First-principles data

With r²SCAN, we obtain for BaLa2ZnO5 (I4/mcm) a root mean square atomic displacement (O, ∥ c, 298 K) of 0.094 angstrom and an O RMS displacement ⊥ c at 298 K of 0.104 angstrom. Calculations on Ca3BiO6 (R-3) with r²SCAN yield a root mean square atomic displacement (Ca, ∥ c, 298 K) of 0.095 angstrom, a Ca RMS displacement ⊥ c at 298 K of 0.087 angstrom, a root mean square atomic displacement (Bi, ∥ c, 298 K) of 0.081 angstrom, a Bi RMS displacement ⊥ c at 298 K of 0.077 angstrom, a root mean square atomic displacement (O, ∥ c, 298 K) of 0.104 angstrom and an O RMS displacement ⊥ c at 298 K of 0.095 angstrom.